Simulation summary

| Compound | Space group | Functional | Result |
|---|---|---|---|
| B19 MoRh | Pmma | r²SCAN | 4d-projected electron count per Mo site in the occupied bands 5.2; centroid of the occupied Mo 4d PDOS (E_F = 0) -2.57 eV; 4d-projected electron count per Rh site in the occupied bands 8.1; centroid of the occupied Rh 4d PDOS (E_F = 0) -3.14 eV |
| Cs2KU2O7 | Cmcm | r2SCAN+U | 5p-projected electron count per Cs site in the occupied bands 5.9; occupied Cs 5p band center relative to the valence band maximum -8.05 eV; 3p-projected electron count per K site in the occupied bands 6.0; occupied K 3p band center relative to the valence band maximum -12.91 eV; 6d-projected electron count per U site in the occupied bands 1.7; occupied U 6d band center relative to the valence band maximum -3.86 eV |
| K2Na2HgP2 | R-3m | r2SCAN+rVV10 | E_f -0.44 eV/atom |
| CeZnB5O10 | P21/c | r2SCAN+U | depth of the opposite-spin VBM below the overall VBM 2.58 eV; absolute difference between majority- and minority-spin CBM energies 0.85 eV |
| La2MgIr2 | P4/mbm | r²SCAN | E_f -0.61 eV/atom |
| VCuZn3 | C2/m | r²SCAN | E_f -0.02 eV/atom |
| IrPdAl4 | C2/m | r²SCAN | ε″ (interband, 3 eV) 18; ε″ (interband, 5 eV) 14 |
| C12H19BiCl2N2 | P-1 | r2SCAN+rVV10 | E_f -0.17 eV/atom |